Y2Cl3Br3 [Pm]
functional: DFT (PBEsol)
remark: doubtful
hole mass (harmonic mean over directions): 1.868 m_e